Computed values

crystal; symmetry; case; functional; remark; result
Cd2ZnS2Se; Imm2; (100) surface, 4.1 Å film; PBE+D3(BJ); -; conduction band minimum below the vacuum level 3.63 eV
cubic perovskite SrNbO3; Pm-3m; -; revPBE; -; average DOS within approximately ±0.4 eV of the Fermi level 0.250 states/eV per atom
Ca1 Li2 O4 Si1; I-42m; neutral Ca-site vacancy (V_Ca), 32-atom host supercell; rSCAN; -; "total magnetization of the cell 2 μB; max. atomic spin moment ms 0.276 μB"
Sr2PdO3; -; (001) film, about 13 Å thick, with Ba for the outermost Sr; GGA-PBEsol; doubtful: the gap is so narrow that the bands may be crossed or inverted; computed electronic band gap 0.10 eV
Al2 Co1 Ni1; P4/mmm; (110) surface plane, 8.0 Å thick layer; RPBE; -; work function 4.69 eV
NaBiF6; Fm-3m; (001) surface, 4.3 Å film; r2SCAN meta-GGA; -; surface energy σ 0.12 J/m2
K1 Li1 Nb2 O6; R3; -; GGA-PBEsol; -; mixing energy relative to LiNbO3 and KNbO3 in the R3c structure 50.98 meV atom⁻¹
C54 TiSi2; Fddd; (100) surface, 3.6 Å film; GGA-PBEsol; -; average DOS within approximately ±0.2 eV of the Fermi level 0.647 states/eV per atom